Task: estimate the DFT-r2SCAN result for ThRhGa [P-62m].
Answer: bulk modulus B 127 GPa

Q: What does DFT-r2SCAN give for ScRhGe [Pnma]?
A: The Drude plasma frequency is 2.64 eV, the root mean square (RMS) electron velocity on the Fermi surface is 3.63 ×10⁵ m/s, the ρλ is 27.0 ×10⁻¹⁶ Ω m², the minimum plasma energy ħω_p is 2.17 eV, the largest intraband plasma frequency is 3.01 eV and the figure of merit ρλ along the optimal transport axis is 20.5 ×10⁻¹⁶ Ω m².

Task: estimate the DFT-r2SCAN result for MgZr4Ir5 [P4/mmm] (remark: metallic, and in good metals electrons carry most of the heat).
Answer: Pugh ratio (K/G) 5.15, longitudinal sound velocity 4.25 km s⁻¹, v_t 1.67 km s⁻¹, average speed of sound 1.89 km s⁻¹, θ_D 218 K and minimum lattice thermal conductivity κ_min 0.63 W/m·K

Task: estimate the r2SCAN+U result for Ag2VF6 [P2_1/c].
Answer: vanadium site moment 0.78 μB

Task: estimate the DFT-r2SCAN result for ThAm2O6 [P-3m1].
Answer: bare intraband plasma frequency ħω_p 1.86 eV, minimum unscreened plasma energy over polarizations 0.50 eV, lowest-energy plasmon 1.05 eV, extent of the optically clear region above the plasmon energy 0.00 eV, total solar absorptance of an opaque surface 79 % and luminous transmittance of a 10 nm thick film 88 %

Task: estimate the DFT-r2SCAN result for Rb2AuBr7 [I4/mmm].
Answer: bandgap (r2SCAN, SOC not included) 1.31 eV

Task: estimate the DFT-HSE06 result for CrCoRuAl [F-43m].
Answer: calculated energy band gap 0.5 eV

Task: estimate the r2SCAN+U result for Li6Ni5O10 [P-1].
Answer: average volume per atom 9 Å³ per atom

Task: estimate the DFT-r2SCAN result for Ca2Ir2Sb [C2/c].
Answer: R(450 nm) 45 %, R(550 nm) 42 %, R(633 nm) 43 % and R(650 nm) 43 %

Q: What does DFT-r2SCAN give for Ca4TlPbN2 [Amm2]?
A: The ε_2^inter(3 eV) is 11 and the ε_2^inter(5 eV) is 4.4.

Task: estimate the r2SCAN+U result for Na2InPuBr6 [R3].
Answer: E_VBM − E_VBM(opposite spin) 0.14 eV and CBM offset between the two spin channels 1.72 eV

Task: estimate the r2SCAN+U+rVV10 result for ZnVCl4 [P2/m].
Answer: distance between the nearest zinc and chlorine atoms 2.46 Å and distance between the nearest vanadium and chlorine atoms 2.48 Å

Q: What does r2SCAN shifted to the HSE06 gap give for BaScO2F [P4/mmm]?
A: The E_onset (direct absorption, α = 1/μm) is 5.51 eV, the calculated absorption edge offset above E_g is 0.67 eV, the E_onset (direct absorption, α = 10/μm) is 5.99 eV, the absorption coefficient at 589 nm from direct transitions is 0.00 per μm and the ideal solar cell efficiency for a 0.5 μm thick absorber with direct absorption only is 0.0 %.

Task: estimate the r2SCAN+rVV10 result for BaMo6Te3S3 [P-6].
Answer: ε_2^inter(0.5 eV) 0.47, ε_2^inter(0.75 eV) 0.07, ε_2^inter(1 eV) 0.03, ε_2^inter(1.25 eV) 1.4, ε_2^inter(1.5 eV) 6.6 and ε_2^inter(2 eV) 8.4

Q: What does DFT-r2SCAN give for Ba2Pd6CuSb [C2/m]?
A: The D(E_F) with spin-orbit interaction is 0.34 per eV per atom.

Task: estimate the DFT-r2SCAN result for Ti4InGaC2 [P-6m2].
Answer: real permittivity ε′ at 633 nm 8.0 and ε_2 at 633 nm 21